Rb (P1) by SevenNet-l3i5 (machine-learned potential) -> relative energy vs. the I41/amd polymorph 0.000 meV atom⁻¹
H2O (P42nm) by r2SCAN+D3(BJ) -> relative energy vs. the I41/amd polymorph 4.46 meV atom⁻¹